First-principles data

[r²SCAN] BaPbTeO6 (P312): calculated Eg (direct) = 2.386 eV
[HSE06@PBE] CaSO4 (I41/a): calculated Eg (direct) = 8.492 eV
[HSE06] KBaSb (F4̄3m, cubic): calculated Eg (direct) = 1.958 eV, modulus of rigidity (Hill average) = 10.39 GPa, Young's modulus E in the Hill approximation = 26.63 GPa, C11 = 37.18 GPa, C12 = 11.91 GPa, C44 = 9.11 GPa
[GGA-PBEsol] LiNbOsSn (F4̄3m, cubic): calculated Eg (direct) = 1.358 eV
[r²SCAN] SrO₂ (Pnma, orthorhombic), 10 GPa: calculated Eg (direct) = 4.593 eV
[HSEsol] anorpiment (As2S3) (P-1): calculated Eg (direct) = 2.848 eV, optical transition energy (median) = 6.018 eV; vs experimental value: As2S3 (phase not stated): smallest direct gap 2.9 eV (single crystal, optical absorption and reflectivity)
[rev-vdW-DF2] InGa₅Te₃Se₃ (Cm, monoclinic), 0.5 GPa: calculated Eg (direct) = 0.660 eV
[HSE06] GaBSi₄As₂ (I4̄, tetragonal), keeping the GaBSi₄P₂ lattice: calculated Eg (direct) = 0.520 eV
[GGA-PBEsol] BaMg₂P₂O₈ (P3̄, trigonal), -1% (0001) biaxial strain: calculated Eg (direct) = 4.954 eV
[SCAN0] CH₄N₂Te (P2₁/c, monoclinic): calculated Eg (direct) = 5.091 eV
[GGA-PBEsol] RaCaScSbO₆ (F4̄3m, cubic): calculated Eg (direct) = 3.576 eV
[evGW@r2SCAN] CaGaAlSe₂TeS (P1, triclinic): calculated Eg (direct) = 3.857 eV
[HSE06+D3] GeCl₃F₃Si (C2/m, monoclinic): calculated Eg (direct) = 6.409 eV
[HSE06+D3(BJ)] Cu₂Te (P2₁/c, monoclinic): calculated Eg (direct) = 1.019 eV
[HSE06@PBE] zinc-blende GaN (F-43m), -0.8% uniaxial strain along [110]: calculated Eg (direct) = 3.010 eV; vs experimental value: unstrained GaN (zinc blende, F-43m): band gap 3.28 eV (direct)
[HSE06] Au₆PNbS₈ (P4̄m2, tetragonal), keeping the Ag₆PNbS₈ lattice: calculated Eg (direct) = 1.298 eV
[LDA] Ga₅PSb₄ (I4̄, tetragonal), 3 GPa (remark: doubtful: the result may owe much to the strain of another method's geometry): calculated Eg (direct) = 0.449 eV
[HSE06+D3] CSe₂ (Pnma, orthorhombic): calculated Eg (direct) = 3.426 eV
[GLLB-SC] SrCaMgPAs (Cmc2₁, orthorhombic), (100)-plane biaxial strain: +3.6%, cell clamped out of plane: calculated Eg (direct) = 2.795 eV
[r²SCAN] ZnSc₂SnN₄ (Pm, monoclinic), keeping the ZnGa₂SnN₄ lattice: calculated Eg (direct) = 1.714 eV
[DD-r2SCANH] half-Heusler TiPtGe (F-43m): calculated Eg (direct) = 2.334 eV
[GGA-PBEsol] SiC₂N₄ (Pn3̄m, cubic): calculated Eg (direct) = 4.226 eV
[LDA] stannite Cu₂ZnSiS₄, (110)-plane biaxial strain: +1.6%, cell clamped out of plane: calculated Eg (direct) = 1.004 eV; vs experimental value: unstrained Cu2ZnSiS4 (wurtz-stannite, Pmn21): smallest direct gap 3.32 eV (300 K)
[HSE06] LiBa₄Bi₃O₁₂ (Im3̄m, cubic), uniaxially strained by +2% along [111]: calculated Eg (direct) = 2.009 eV, ΔE vs. the undeformed cell = 2.610 meV/atom, uniaxial stress (tension positive) = 2.864 GPa